First-principles data

In the lab, HfO2 (P21/c) shows a band gap of 5.8 eV (monoclinic). WC gives monoclinic HfO₂ a calculated band gap of 3.94 eV.

PBE+D3(BJ) predicts that ordered Sn₀.₂₅Si₀.₇₅O₂ in Pmmm has a calculated band gap of 2.75 eV.

HSE06+D3(BJ) gives ordered Sn₀.₅Ge₀.₅N in Ima2 a calculated band gap of 1.12 eV.

HSE06@PBE gives a freestanding sheet of PtZr₃SeS₇ a calculated band gap of 1.55 eV.

HSE06@PBE gives a (110)-oriented slab of InAs (~9 Å thick) a calculated band gap of 1.27 eV.

As measured, bulk TiO2 (rutile, P42/mnm) has a band gap of 3.05 eV (298 K). hybrid DFT (HSE06) gives a (100) slab of rutile (TiO₂) (thickness t = 4.6 Å) a calculated band gap of 4.84 eV.

PW91 predicts that a (010) slab of WGeSi in Cmcm (thickness t = 16.1 Å) has a calculated band gap of 0.00 eV.

DFT (PBEsol) gives a (010) slab of HfTi₂CN₂ in Immm (thickness t = 6.6 Å) a calculated band gap of 0.00 eV.